Compound, Symmetry, Case, Functional, Remark, Result
V3CrMn(001) surface, "Cmcm, #63", 4.0 Å film, PBEsol, -, work function Φ 4.69 eV
Pd9Cu2Bi, "P4/mmm, #123", "neutral Pd vacancy (V_Pd) (site 2 of 4), 24-atom cell", rev-vdW-DF2, -, density of states within about 0.4 eV of the Fermi energy 0.828 states/eV per atom
Na2TlNbO4(100) surface, "I-42m, #121", 8.8 Å film, PBEsol, -, surface energy γ 0.51 J/m²
Ir2PdGa3(101) surface, "P4/mmm, #123", 14.0 Å film, OFR2, doubtful: it includes the strain energy of another functional's geometry, surface energy γ 1.77 J/m²
Hf2NiZnN(100) surface, "P4/nmm, #129", 11.9 Å film, HSE12, doubtful: it includes the strain energy of another functional's geometry, surface energy γ 1.64 J/m²
K5AuI4, I4/mmm, "(100) surface, 9.8 Å film", SevenNet-l3i5+D3(BJ) (machine-learned potential), -, surface energy γ 0.25 J/m²
Li3Al2GaO6, "Cm, #8", -, r2SCAN, doubtful, harmonic mean of the directional hole effective masses 1.548 m₀
K4ZnCdPbSn, "Cm, #8", -, PBEsol, -, E_form -0.16 eV per atom
MoB(100) surface, "I41/amd, #141", 7.8 Å film, SevenNet-l3i5 (machine-learned potential), -, surface energy γ 3.21 J/m²
Ca2RhAgN, "P4/mmm, #123", "neutral Ag vacancy (V_Ag), 30-atom cell", SCAN+rVV10, -, density of states within about 0.4 eV of the Fermi energy 0.373 states/eV per atom
Ni4ZnO5, -, "(001)-oriented film, about 7 Å thick ({110} on the underlying cubic axes), with Fe for the outermost Ni", PBEsol+U, -, largest local spin magnetic moment μ_spin 3.692 Bohr magnetons
Hf6PdCu, C2/m, -, BEEF-vdW, -, density of states within about 0.4 eV of the Fermi energy 0.890 states/eV per atom
Y2ScCu3(101) surface, "P4/mmm, #123", 9.6 Å film, SevenNet-l3i5 (machine-learned potential), -, surface energy γ 1.08 J/m²
YAu8Al2(110) surface, "C2/m, #12", 4.0 Å film, HSE06, doubtful: it includes the strain energy of another functional's geometry, surface energy γ 0.92 J/m²
Zr3Ti2Zn, -, "(110)-oriented film, about 9 Å thick, with Mn for the outermost Ti", HSE06, -, computed band gap 0.00 eV
Ta3W4N7, "P-6m2, #187", -, rSCAN, -, density of states within about 0.4 eV of the Fermi energy 0.409 states/eV per atom
MoSi2(001) surface, "Pnma, #62", 4.2 Å film, HSE06, -, computed band gap 0.00 eV
InBiTe, "Pnma, #62", -, r2SCAN, -, atomic volume 36.1 Å^3/atom
Ca2Pt4NiGe3, "P-4m2, #115", "neutral H interstitial (H_i), 30-atom cell", HSE06, -, density of states within about 0.4 eV of the Fermi energy 0.414 states/eV per atom
Ta3O7F, Cmmm, "(010) surface, 5.3 Å film", LDA, -, VBM depth below vacuum 6.10 eV
ScSeS(100) surface, "P21, #4", 7.4 Å film, HSE06, "doubtful: the cells may differ in a second way, such as a distortion that only some of them made, so their differences needn't come from the stated change", conduction band minimum below the vacuum level 3.30 eV
Sc3In2Al3N8, "P2/m, #10", "neutral N interstitial (N_i), 32-atom cell", HSE06, -, computed energy gap between occupied and unoccupied states 1.036 eV; total magnetic moment per cell 1 Bohr magnetons; largest local spin magnetic moment μ_spin 0.240 Bohr magnetons
Ba3Ag4Sn2(110) surface, "C2/m, #12", 8.9 Å film, r²SCAN+SOC, doubtful: it includes the strain energy of another functional's geometry, surface energy γ 0.76 J/m²
Co2CuAgAl4, "C222, #21", -, MACE-MPA-0 (machine-learned potential), -, polycrystalline transverse sound velocity 3.153 km s⁻¹; Debye temperature derived from elastic moduli 444.7 K